Calculated properties

| Compound | Symmetry | Case | Method | Resistivity at 300 K [μΩ cm] |
|---|---|---|---|---|
| Au$_{6}$Cu | P4/mmm, No. 123 | - | DFT-PBEsol | 6.4 |
| VNbP$_{2}$ | Pmc2$_{1}$, No. 26 | on the lattice of VWP2 | DFT-r2SCAN | 55.9 |
| LaRuSn3 | I4mm | - | DFT-r2SCAN | 28.4 |
| CaHfNi2 | P4/mmm | - | DFT-r2SCAN | 13.6 |